Task: estimate the DFT-r2SCAN result for NiTiBaP<sub>2</sub> (I-4m2, no. 119).
Answer: E_above_hull 8 meV atom⁻¹, atomization energy per atom 4.79 eV per atom and mass density 5.03 g/cc

Q: What does r2SCAN+rVV10 give for C<sub>10</sub>H<sub>12</sub>CdN<sub>4</sub>O<sub>4</sub> (P-1, no. 2)?
A: The E_above_hull is 179 meV atom⁻¹, the atomization energy per atom is 4.76 eV per atom and the mass density is 1.93 g/cc.